Simulation summary

## hexagonal Ta3AlC2 (P63/mmc)
r2SCAN+rVV10 results
work of adhesion to Ni(111) by r2SCAN+rVV10: 5.62 J/m²

## B1 TiC
r2SCAN+rVV10 results
work of adhesion to Ni(111) by r2SCAN+rVV10: 3.40 J/m²